Simulation summary

Q: What does DFT (r2SCAN) give for a substitutional palladium impurity at the gallium site in Ga₂Se₂Te (space group I4₁md, No. 109) (1 out of 12)?
A: The net spin moment of the cell is 1 μB and the largest spin moment on one atom is 0.455 μB.

Q: What does hybrid DFT (HSE06) give for Ga₂AuLa (space group Cmcm, No. 63)?
A: The elastic Debye temperature is 266.3 K.

Task: estimate the DFT-PBEsol result for the (001) surface plane of CrW (space group Imma, No. 74) (thickness t = 12.8 Å).
Answer: density of states within about 0.2 eV of the Fermi level 0.825 states/eV per atom

Q: What does BEEF-vdW give for a neutral niobium vacancy in Co₈Nb₂TaTi (space group P4̄m2, No. 115) (simulation box of 24 atoms)?
A: The density of states within about 0.4 eV of the Fermi level is 1.527 states/eV per atom, the spin polarisation near the Fermi level is -23.87 %, the net spin moment of the cell is 10.49 μB and the largest spin moment on one atom is 0.858 μB.

Task: estimate the WC result for the (110) surface plane of Hg₂SeTe (space group I4̄2d, No. 122) (thickness t = 6.7 Å).
Answer: ionization energy 5.14 eV

Q: What does DFT-PBEsol give for a neutral oxygen vacancy (site 2 of 4) in VZrSi₂O₇ (space group C2, No. 5) (simulation box of 33 atoms)?
A: The largest shift of a host atom is 0.276 Å.

Task: estimate the HISS result for the (100) surface plane of CuRhTi₆ (space group I4/mmm, No. 139) (thickness t = 4.3 Å).
Answer: calculated band gap 0.00 eV

Task: estimate the BEEF-vdW result for a neutral titanium vacancy (next to 10 Si, 2 Ti and 2 W) in WTi₃GeSi₇ (space group P2, No. 3) (simulation box of 36 atoms).
Answer: density of states within about 0.4 eV of the Fermi level 0.353 states/eV per atom